First-principles data

r2SCAN run on Ba3(PO4)2 (R-3m) finished: rms vibrational amplitude of barium along a single axis at T = 298 K = 0.092 Å, rms vibrational amplitude of phosphorus along a single axis at T = 298 K = 0.077 Å, rms vibrational amplitude of oxygen along a single axis at T = 298 K = 0.105 Å